Simulation summary

crystal; symmetry; theory; result
Ba3Cd2O3S2; R3m; r2SCAN+rVV10; O p-orbital contribution to the top of the valence band 78 %
Cd3O2Cl2; P21/c; r²SCAN; O p-orbital contribution to the top of the valence band 66 %
Ba2CdO2S; P63mc; r²SCAN; O p-orbital contribution to the top of the valence band 82 %
KCuPdO2; Imma; r²SCAN; "O p-orbital contribution to the top of the valence band 22 %; fraction of copper d states at the valence band edge 35 %"